Calculated properties

BaSi7N10 (No. 7), p-type transport | HSE06 + spin-orbit coupling | S at carrier concentration 1e+18 cm⁻³ and T = 600 K: 729 uV/K | S at carrier concentration 1e+19 cm⁻³ and T = 600 K: 531 uV/K | S at carrier concentration 1e+20 cm⁻³ and T = 600 K: 333 uV/K | S at carrier concentration 1e+21 cm⁻³ and T = 600 K: 140 uV/K
Sr2Ca2Bi2O (No. 139), p-type transport | HSE06 + spin-orbit coupling | S at carrier concentration 1e+18 cm⁻³ and T = 600 K: 476 uV/K | S at carrier concentration 1e+19 cm⁻³ and T = 600 K: 285 uV/K | S at carrier concentration 1e+20 cm⁻³ and T = 600 K: 124 uV/K
CuInZrSeS2 (No. 63), p-type transport | r2SCAN + spin-orbit coupling (remark: The undoped crystal's own electrons and holes change the coefficient by 10 μV/K or more up to 10¹⁸ per cm³ at 600 K and up to 10¹⁹ at 900 K, and the second set's often at heavier doping and lower temperature too. Those values hang on the gap, and on giving electrons and holes the same relaxation time. r2SCAN usually makes a gap too narrow. HSE06 gives these bands a gap of 1.06 eV) | S at carrier concentration 1e+18 cm⁻³ and T = 600 K: 491 uV/K | S at carrier concentration 1e+19 cm⁻³ and T = 600 K: 447 uV/K | S at carrier concentration 1e+20 cm⁻³ and T = 600 K: 257 uV/K | S at carrier concentration 1e+21 cm⁻³ and T = 600 K: 88 uV/K
Ga7BN8 (No. 8), conduction-band electrons | HSE06 + spin-orbit coupling | S at carrier concentration 1e+18 cm⁻³ and T = 600 K: -406 uV/K | S at carrier concentration 1e+19 cm⁻³ and T = 600 K: -216 uV/K | S at carrier concentration 1e+20 cm⁻³ and T = 600 K: -72 uV/K
cubic CsCdCl3 (No. 221), conduction-band electrons | HSE06 + spin-orbit coupling | S at carrier concentration 1e+18 cm⁻³ and T = 600 K: -415 uV/K | S at carrier concentration 1e+19 cm⁻³ and T = 600 K: -224 uV/K | S at carrier concentration 1e+20 cm⁻³ and T = 600 K: -75 uV/K
SrCa4O5 (C2/m), holes | HSE06 + spin-orbit coupling | S at carrier concentration 1e+18 cm⁻³ and T = 600 K: 750 uV/K | S at carrier concentration 1e+19 cm⁻³ and T = 600 K: 552 uV/K | S at carrier concentration 1e+20 cm⁻³ and T = 600 K: 356 uV/K | S at carrier concentration 1e+21 cm⁻³ and T = 600 K: 175 uV/K
alpha-GeSe, p-type transport | r2SCAN + spin-orbit coupling (remark: The undoped crystal's own electrons and holes change the coefficient by 10 μV/K or more up to 10¹⁸ per cm³ at 900 K, and the second set's often at heavier doping and lower temperature too. Those values hang on the gap, and on giving electrons and holes the same relaxation time. r2SCAN usually makes a gap too narrow. HSE06 gives these bands a gap of 1.34 eV) | S at carrier concentration 1e+18 cm⁻³ and T = 600 K: 653 uV/K | S at carrier concentration 1e+19 cm⁻³ and T = 600 K: 456 uV/K | S at carrier concentration 1e+20 cm⁻³ and T = 600 K: 264 uV/K | S at carrier concentration 1e+21 cm⁻³ and T = 600 K: 102 uV/K
Sr3Ta2O8 (R-3m), electrons | r2SCAN + spin-orbit coupling | S at carrier concentration 1e+18 cm⁻³ and T = 600 K: -479 uV/K | S at carrier concentration 1e+19 cm⁻³ and T = 600 K: -284 uV/K | S at carrier concentration 1e+20 cm⁻³ and T = 600 K: -114 uV/K
BaYAgSe2S (No. 63), conduction-band electrons | HSE06 + spin-orbit coupling | S at carrier concentration 1e+18 cm⁻³ and T = 600 K: -523 uV/K | S at carrier concentration 1e+19 cm⁻³ and T = 600 K: -327 uV/K | S at carrier concentration 1e+20 cm⁻³ and T = 600 K: -148 uV/K | S at carrier concentration 1e+21 cm⁻³ and T = 600 K: -44 uV/K
Ge2O3 (No. 148), p-type transport | HSE06 + spin-orbit coupling | S at carrier concentration 1e+18 cm⁻³ and T = 600 K: 534 uV/K | S at carrier concentration 1e+19 cm⁻³ and T = 600 K: 338 uV/K | S at carrier concentration 1e+20 cm⁻³ and T = 600 K: 157 uV/K | S at carrier concentration 1e+21 cm⁻³ and T = 600 K: 65 uV/K
HgZnS2 (No. 115), conduction-band electrons | r2SCAN + spin-orbit coupling | S at carrier concentration 1e+18 cm⁻³ and T = 600 K: -316 uV/K | S at carrier concentration 1e+19 cm⁻³ and T = 600 K: -142 uV/K | S at carrier concentration 1e+20 cm⁻³ and T = 600 K: -46 uV/K
C4H5AgN2 (No. 14), p-type transport | HSE06 + spin-orbit coupling | S at carrier concentration 1e+18 cm⁻³ and T = 600 K: 759 uV/K | S at carrier concentration 1e+19 cm⁻³ and T = 600 K: 561 uV/K | S at carrier concentration 1e+20 cm⁻³ and T = 600 K: 362 uV/K | S at carrier concentration 1e+21 cm⁻³ and T = 600 K: 160 uV/K
Bi2Se3 (No. 12), p-type transport | r2SCAN + spin-orbit coupling (remark: The undoped crystal's own electrons and holes change the coefficient by 10 μV/K or more up to 10¹⁹ per cm³ at 600 K and up to 10²⁰ at 900 K, and the second set's often at heavier doping and lower temperature too. Those values, of which some even have their sign reversed, hang on the gap, and on giving electrons and holes the same relaxation time. r2SCAN usually makes a gap too narrow. HSE06 gives these bands a gap of 0.57 eV) | S at carrier concentration 1e+18 cm⁻³ and T = 600 K: -33 uV/K | S at carrier concentration 1e+19 cm⁻³ and T = 600 K: 412 uV/K | S at carrier concentration 1e+20 cm⁻³ and T = 600 K: 276 uV/K | S at carrier concentration 1e+21 cm⁻³ and T = 600 K: 106 uV/K
CaMg2SbAs (No. 156), conduction-band electrons | r2SCAN + spin-orbit coupling | S at carrier concentration 1e+18 cm⁻³ and T = 600 K: -633 uV/K | S at carrier concentration 1e+19 cm⁻³ and T = 600 K: -436 uV/K | S at carrier concentration 1e+20 cm⁻³ and T = 600 K: -242 uV/K | S at carrier concentration 1e+21 cm⁻³ and T = 600 K: -78 uV/K
BaSrTiS4 (P21/m), holes | r2SCAN + spin-orbit coupling | S at carrier concentration 1e+18 cm⁻³ and T = 600 K: 707 uV/K | S at carrier concentration 1e+19 cm⁻³ and T = 600 K: 509 uV/K | S at carrier concentration 1e+20 cm⁻³ and T = 600 K: 310 uV/K | S at carrier concentration 1e+21 cm⁻³ and T = 600 K: 117 uV/K
La2MgGeO6 (R-3), electrons | r2SCAN + spin-orbit coupling | S at carrier concentration 1e+18 cm⁻³ and T = 600 K: -728 uV/K | S at carrier concentration 1e+19 cm⁻³ and T = 600 K: -529 uV/K | S at carrier concentration 1e+20 cm⁻³ and T = 600 K: -333 uV/K | S at carrier concentration 1e+21 cm⁻³ and T = 600 K: -150 uV/K
ilmenite-type CaSnO3, conduction-band electrons | r2SCAN + spin-orbit coupling | S at carrier concentration 1e+18 cm⁻³ and T = 600 K: -464 uV/K | S at carrier concentration 1e+19 cm⁻³ and T = 600 K: -270 uV/K | S at carrier concentration 1e+20 cm⁻³ and T = 600 K: -104 uV/K
Mg4Se3S (No. 31), conduction-band electrons | HSE06 + spin-orbit coupling | S at carrier concentration 1e+18 cm⁻³ and T = 600 K: -391 uV/K | S at carrier concentration 1e+19 cm⁻³ and T = 600 K: -202 uV/K | S at carrier concentration 1e+20 cm⁻³ and T = 600 K: -65 uV/K
RbAuTe (Pmma), holes | HSE06 + spin-orbit coupling | S at carrier concentration 1e+18 cm⁻³ and T = 600 K: 618 uV/K | S at carrier concentration 1e+19 cm⁻³ and T = 600 K: 420 uV/K | S at carrier concentration 1e+20 cm⁻³ and T = 600 K: 229 uV/K | S at carrier concentration 1e+21 cm⁻³ and T = 600 K: 57 uV/K
SrBiGaO5 (No. 15), p-type transport | HSE06 + spin-orbit coupling | S at carrier concentration 1e+18 cm⁻³ and T = 600 K: 751 uV/K | S at carrier concentration 1e+19 cm⁻³ and T = 600 K: 552 uV/K | S at carrier concentration 1e+20 cm⁻³ and T = 600 K: 354 uV/K | S at carrier concentration 1e+21 cm⁻³ and T = 600 K: 162 uV/K
AgNbTeO6 (No. 163), conduction-band electrons | HSE06 + spin-orbit coupling | S at carrier concentration 1e+18 cm⁻³ and T = 600 K: -612 uV/K | S at carrier concentration 1e+19 cm⁻³ and T = 600 K: -414 uV/K | S at carrier concentration 1e+20 cm⁻³ and T = 600 K: -223 uV/K | S at carrier concentration 1e+21 cm⁻³ and T = 600 K: -59 uV/K
Li3TbBi2 (No. 164), p-type transport | HSE06 hybrid DFT | S at carrier concentration 1e+18 cm⁻³ and T = 600 K: 9 uV/K | S at carrier concentration 1e+19 cm⁻³ and T = 600 K: 41 uV/K | S at carrier concentration 1e+20 cm⁻³ and T = 600 K: 78 uV/K
Ba2YNbO6 (No. 87), conduction-band electrons | HSE06 + spin-orbit coupling | S at carrier concentration 1e+18 cm⁻³ and T = 600 K: -731 uV/K | S at carrier concentration 1e+19 cm⁻³ and T = 600 K: -533 uV/K | S at carrier concentration 1e+20 cm⁻³ and T = 600 K: -335 uV/K | S at carrier concentration 1e+21 cm⁻³ and T = 600 K: -144 uV/K
CaAgAs (No. 189), p-type transport | r2SCAN + spin-orbit coupling (remark: The undoped crystal's own electrons and holes change the coefficient by 10 μV/K or more up to 10¹⁸ per cm³ at 300 K, up to 10¹⁹ at 600 K and up to 10¹⁹ at 900 K, and the second set's often at heavier doping and lower temperature too. Those values hang on the gap, and on giving electrons and holes the same relaxation time. r2SCAN usually makes a gap too narrow. HSE06 gives these bands a gap of 0.07 eV) | S at carrier concentration 1e+18 cm⁻³ and T = 600 K: 43 uV/K | S at carrier concentration 1e+19 cm⁻³ and T = 600 K: 109 uV/K | S at carrier concentration 1e+20 cm⁻³ and T = 600 K: 68 uV/K
Y2Hf2O5S2 (No. 139), conduction-band electrons | HSE06 + spin-orbit coupling | S at carrier concentration 1e+18 cm⁻³ and T = 600 K: -534 uV/K | S at carrier concentration 1e+19 cm⁻³ and T = 600 K: -336 uV/K | S at carrier concentration 1e+20 cm⁻³ and T = 600 K: -142 uV/K | S at carrier concentration 1e+21 cm⁻³ and T = 600 K: -54 uV/K
rhombohedral CsGeBr3 (No. 160), conduction-band electrons | r2SCAN + spin-orbit coupling | S at carrier concentration 1e+18 cm⁻³ and T = 600 K: -505 uV/K | S at carrier concentration 1e+19 cm⁻³ and T = 600 K: -318 uV/K | S at carrier concentration 1e+20 cm⁻³ and T = 600 K: -179 uV/K | S at carrier concentration 1e+21 cm⁻³ and T = 600 K: -80 uV/K
As2O5 (P212121), holes | HSE06 + spin-orbit coupling (remark: The holes are so heavy that they may hop rather than move in bands, which the calculation assumes) | S at carrier concentration 1e+18 cm⁻³ and T = 600 K: 802 uV/K | S at carrier concentration 1e+19 cm⁻³ and T = 600 K: 603 uV/K | S at carrier concentration 1e+20 cm⁻³ and T = 600 K: 404 uV/K | S at carrier concentration 1e+21 cm⁻³ and T = 600 K: 204 uV/K
Na2PdH2 (No. 139), p-type transport | HSE06 + spin-orbit coupling | S at carrier concentration 1e+18 cm⁻³ and T = 600 K: -50 uV/K | S at carrier concentration 1e+19 cm⁻³ and T = 600 K: -49 uV/K | S at carrier concentration 1e+20 cm⁻³ and T = 600 K: -42 uV/K | S at carrier concentration 1e+21 cm⁻³ and T = 600 K: 26 uV/K
BaLu2O4 (No. 227), p-type transport | r2SCAN + spin-orbit coupling | S at carrier concentration 1e+18 cm⁻³ and T = 600 K: 798 uV/K | S at carrier concentration 1e+19 cm⁻³ and T = 600 K: 600 uV/K | S at carrier concentration 1e+20 cm⁻³ and T = 600 K: 402 uV/K | S at carrier concentration 1e+21 cm⁻³ and T = 600 K: 204 uV/K
RbOH (No. 36), conduction-band electrons | r2SCAN + spin-orbit coupling | S at carrier concentration 1e+18 cm⁻³ and T = 600 K: -470 uV/K | S at carrier concentration 1e+19 cm⁻³ and T = 600 K: -275 uV/K | S at carrier concentration 1e+20 cm⁻³ and T = 600 K: -107 uV/K
LaOSe (Cmce), electrons | HSE06 + spin-orbit coupling | S at carrier concentration 1e+18 cm⁻³ and T = 600 K: -756 uV/K | S at carrier concentration 1e+19 cm⁻³ and T = 600 K: -558 uV/K | S at carrier concentration 1e+20 cm⁻³ and T = 600 K: -359 uV/K | S at carrier concentration 1e+21 cm⁻³ and T = 600 K: -158 uV/K
gamma-Sr2GeSe4, p-type transport | HSE06 + spin-orbit coupling | S at carrier concentration 1e+18 cm⁻³ and T = 600 K: 682 uV/K | S at carrier concentration 1e+19 cm⁻³ and T = 600 K: 484 uV/K | S at carrier concentration 1e+20 cm⁻³ and T = 600 K: 292 uV/K | S at carrier concentration 1e+21 cm⁻³ and T = 600 K: 117 uV/K